{"formula": "Co-Pd-Ni compound CoPdNi2", "sg": "I-4m2", "case": "neutral O interstitial, 32-atom supercell", "xc": "PBEsol", "D(E) averaged from about 0.4 eV below to about 0.4 eV above E_F [states/eV per atom]": 1.265, "degree of spin polarisation around E_F [%]": -63.00, "highest spin moment of any atom [μB]": 1.861}